DFT results

Task: estimate the PET-OMat-S (machine-learned potential) result for MgPb3S2Se2 [R-3m].
Answer: formation energy per atom -0.71 eV/atom

Q: What does MACE-MPA-0 (machine-learned potential) give for IrSi [P2_1/c]?
A: The formation energy per atom is -0.64 eV/atom.
In experiments on IrSi (Pnma), the formation enthalpy is -134 kJ/mol (298 K).

Task: estimate the DFT-HSE06 result for Ba2Ag3PdZn4 [C222].
Answer: formation energy per atom -0.28 eV/atom

Q: What does optPBE-vdW give for VNiPtSi3 [I212121] (remark: doubtful: it includes the strain energy of another functional's geometry)?
A: The formation energy per atom is -0.28 eV/atom.

Task: estimate the DFT-PBEsol result for Nb6PtAl [Pm-3].
Answer: formation energy per atom -0.33 eV/atom

Q: What does vdW-DF3-opt1 give for TiVSnS6 [R3] (remark: doubtful: it includes the strain energy of another functional's geometry)?
A: The formation energy per atom is -0.94 eV/atom.

Q: What does rev-vdW-DF2 give for HfZr2S6 [P-31m]?
A: The formation energy per atom is -1.72 eV/atom.

Q: What does rev-vdW-DF2 give for Nb2Te [P4/nmm] (remark: doubtful: it includes the strain energy of another functional's geometry)?
A: The formation energy per atom is -0.22 eV/atom.